Calculations on Sr₂RuSnO₆ in C2/m, #12 (+2% uniaxial strain parallel to [001]) with PBE yield a magnetic moment of 0.20 μB/atom.